Calculations on a Zn atom (bonded to 4 O; 3.48 Å from the defect) (the higher in coupling of 2 such) at an O vacancy (charge 0; the missing O was bonded to 2 In and 1 Zn; nearest metals Zn at 1.7 Å, In at 1.9 Å, In at 2.1 Å, In at 3.3 Å and Zn at 3.5 Å) in amorphous In-Ga-Zn oxide (In:Ga:Zn = 2:1:3) with HSE06 on r2SCAN geometries (remark: such values missed their lab check; a learned potential made the glass; it may ionize in a larger cell) yield a ⁶⁷Zn quadrupole coupling constant (C_Q) of 23.3 MHz.
With DFT (PBEsol), we obtain for the solute Al on the (100) surface of Cu (Fm-3m) (unreconstructed, with the step along [011], on the vicinal (9 -1 1) surface with terraces 11.4 Å wide, one Al per 7.6 Å of step, with Al in place of a top-layer Cu atom in the terrace's middle) (remark: converged only to about 0.04 eV) a ΔΦ relative to the clean surface of -0.03 eV.
With r2SCAN ΔSCF on r2SCAN+rVV10 geometries, we obtain for a Si atom (in a molecule with no bond to the surface; bonded to 4 O) of intact adsorbed Si(OEt)4 on a-SiO2 (4.1 OH/nm²) (at a coverage of 0.69/nm²) (remark: not checked against measurements; one small patch, and a learned potential made the glass; the surface is metastable, as it has a lower form) a core-level Si 2p3/2 binding-energy shift (relative to Si bonded to 4 O in gaseous Si(OEt)4) of 0.49 eV, an initial-state part of the Si 2p3/2 shift (relative to Si bonded to 4 O in gaseous Si(OEt)4) of 1.12 eV and a final-state (screening) part of the Si 2p3/2 shift (relative to Si bonded to 4 O in gaseous Si(OEt)4) of -0.63 eV.
Calculations on monoclinic Hf0.5Zr0.5O2, space group P21/c, with La on 12.5% and Nb on 12.5% of cation sites (stress-free, Hf12Zr12La4Nb4O64 SQS supercell, one configuration) with r2SCAN+rVV10 (remark: the monoclinic phase is strongly distorted) yield an ECN(La) of 6.5, an average bond length of La of 2.352 Å, an ECN(Hf) of 6.5, an average bond length of Hf of 2.130 Å, an ECN(Zr) of 6.5 and an average bond length of Zr of 2.140 Å.
Calculations on Nb on In's site in InAl7N8 (Cm) (an ordered alloy) with r2SCAN with HSE06 band edges (remark: such peaks were too low in GaN) yield a vertical emission energy for radiative hole capture by the +1 state of 2.21 eV.
With RPBE, we obtain for Cu impurity at the bcc-Mo Σ13(431)[-111] STGB (solute concentration at the boundary of 1 atom/1.01 nm²) (remark: only its sign in r2SCAN was checked against measurements) a Rice-Wang change in work of separation per solute atom, solute at its most stable site on either fracture surface (negative if embrittling) of -0.67 eV.
Calculations on an ordered monolayer of the phosphonic acid C12H27O3P (R-PO(OH)2 → RPO3H* + ½ H2, R = dodecyl) on bare W(110) surface (surface density 4.72 molecules per nm², 1 in each cell) with r2SCAN+rVV10 on rev-vdW-DF2 geometries (remark: this kind of calculation missed its lab check; such changes were mostly too negative) yield a work function change upon coating of -3.23 eV.
With HSE06-D3//r2SCAN+rVV10, we obtain for ZnMe2 adsorbed on amorphous InGaZnO4 with 6.9 OH per nm² (molecularly adsorbed at 0.86 per nm²) (remark: not checked against measurements; one small patch, and a learned potential made the glass; the surface is metastable, as it has a lower form) an adsorbate binding energy E_b (more negative = stronger binding) of -0.98 eV.
With HSE06 hybrid DFT, we obtain for Al on Ga's site with added F near the interface of amorphous Al2O3 on amorphous InGaZnO4 (6.3 Å into the amorphous InGaZnO4 from interface 1) (remark: one site in one model; not checked against measurements) a F dissociation energy to interstitial F 6.3 Å into a-InGaZnO4, E_F at the VBM of a-InGaZnO4 of -2.37 eV and a binding energy (positive if bound) relative to interstitial F 6.3 Å into the amorphous InGaZnO4, Fermi level at mid-gap of amorphous InGaZnO4 of -0.49 eV.
With r2SCAN meta-GGA, we obtain for an O vacancy near the interface of a HfO2 and SiO2 bilayer on Si(110), HfO2 outermost (0.3 Å into the amorphous SiO2 from interface 1, the upper (110) face of Si against SiO2, total charge 0, reaction: Si-Si + H2 → Si-H + H-Si) (remark: one path at one site in one model; only H's modes are counted; not checked against measurements) a ZPE(TS) − ZPE(initial state), H isotope of 0.028 eV, a zero-point correction to the forward migration or reaction barrier for ²H of 0.020 eV, a ΔE_ZPE,rev (H) of -0.062 eV, a change in reverse barrier height due to zero-point energy, D case of -0.044 eV, a ΔZPE of reaction for H of 0.091 eV and a ZPE correction to ΔE_rxn with D in place of H of 0.064 eV.
Calculations on H-covered RuAl(110) (CsCl structure type), 8.0 H atoms nm⁻², random deposition followed by annealing (configurational average (2 samples), supercell area A = 101 Å²) with r2SCAN meta-GGA yield a d(Ru–H), mean over bonds between added atoms and substrate of 1.81 Å.
With HSE06 (partly with r2SCAN force constants) + T-matrix and Boltzmann transport, we obtain for N-site O in beta-Si3N4 (1 × 10²⁰ cm⁻³ defects of charge +1 at the N(2c) site on the C_3 axis, excluding scattering by free carriers) (remark: the same calculation in r2SCAN missed its lab check on dopants that give free carriers; the defect's scattering is probably a little low; this method makes the pure crystal's conductivity far too high) an average phonon-defect relaxation rate 1/τ at 2 THz, force-constant change only of 0.019 ns⁻¹, an average phonon-defect relaxation rate 1/τ at 3 THz, force-constant change only of 0.34 ns⁻¹, an average phonon-defect relaxation rate 1/τ at 4 THz, force-constant change only of 0.31 ns⁻¹, an average phonon-defect relaxation rate 1/τ at 6 THz, force-constant change only of 3.6 ns⁻¹, an average phonon-defect relaxation rate 1/τ at 8 THz, force-constant change only of 13 ns⁻¹ and an average phonon-defect relaxation rate 1/τ at 12 THz, force-constant change only of 19 ns⁻¹.